First-principles data

Within DFT (PBEsol), PbCdSeS (R3m) is found to have an E$_{f}$ of -0.5 eV atom⁻¹.
2H-CuGaO$_{2}$ (#194) was studied in MACE-MPA-0 (machine-learned potential), where its E$_{f}$ equals -1.5 eV atom⁻¹.